Computed values

We ran HSE06 ΔSCF on an As atom (bonded to 1 Ga at 2.45 Å, 1 Al at 2.59 Å and 1 In at 2.67 Å; 2.3 Å from the defect's centre; 0.8 Å into the In0.5Ga0.5As from the interface) at an As dangling bond (backed by one Al, one Ga and one In) with added OH (charge -2; 0.1 Å into the In0.5Ga0.5As from the interface) in a stack of Al$_{2}$O$_{3}$/As-terminated In$_{0.5}$Ga$_{0.5}$As(001) (remark: atoms' shifts narrowly missed their lab check; one small model of the interface; the alloy is an ordered stand-in; the passivant doesn't stay bonded at the defect; the defect has rebonded away from its first site) and found that its ΔE$_{B}$(As 3d) with respect to the mean E$_{B}$ inside the In$_{0.5}$Ga$_{0.5}$As without the defect is -0.82 eV.
We ran HSE06 ΔSCF on r2SCAN geometries on Ga-site Mg complexed with As-site Se ($\mathrm{Mg_{Ga}}$–$\mathrm{Se_{As}}$) in GaAs (gallium(III) arsenide) (charge 0, atom: As with 3 Ga at 2.42 to 2.43 Å and 1 Mg at 2.53 Å, 2.5 Å from the defect) (remark: such values missed their lab check; one k-point can split like atoms by about 0.3 eV) and found that its binding-energy shift of the As 3d photoemission peak from its position in the defect-free material is -0.43 eV.
We ran HSE06 ΔSCF on an As atom (bonded to 1 Al at 2.38 Å, 1 As at 2.48 Å and 2 Ga at 2.48 to 2.53 Å; 2.5 Å from the defect's centre; 1.4 Å into the GaAs from the interface) at an As dangling bond (backed by two Ga and one As) (charge -1; 1.2 Å into the GaAs from the interface) in a stack of Al$_{2}$O$_{3}$/As-terminated GaAs(001) (remark: atoms' shifts narrowly missed their lab check; one small model of the interface) and found that its As 3d BE shift vs. the same atom without the defect is -0.59 eV.
We ran PBEsol ΔSCF on r2SCAN geometries on Ga-site Be complexed with In-site Si ($\mathrm{Be_{Ga}}$–$\mathrm{Si_{In}}$) in CuAu-I ordered In$_{0.5}$Ga$_{0.5}$As (In and Ga in alternate (001) planes (the real alloy is mostly random), charge 0, atom: As with 1 Si at 2.40 Å, 1 Be at 2.41 Å, 1 Ga at 2.53 Å and 1 In at 2.65 Å, 2.4 Å from the defect) (remark: such values missed their lab check; one k-point can split like atoms by about 0.3 eV) and found that its binding-energy shift of the As 3d photoemission peak from its position in the defect-free material is 0.20 eV.